Computed values

crystal	case	method	remark	⁶⁷Zn quadrupolar coupling constant C_Q [MHz]
amorphous InGaZnO4 cooled from the melt at 3 K/ps	Zn atom (bonded to 4 O; 3.73 Å from the defect) at an O vacancy holding one H (charge -1; as H on metal; the missing O was bonded to 1 In, 1 Ga and 2 Zn; nearest metals Ga at 1.2 Å, Ga at 1.7 Å, Ga at 2.8 Å, Zn at 3.0 Å and In at 3.3 Å)	LAK on r2SCAN geometries	such values missed their lab check; a learned potential made the glass; it may ionize in a larger cell; metals trap two of the electrons, and in HSE06 such forms are almost never as stable as charge +1	-21.9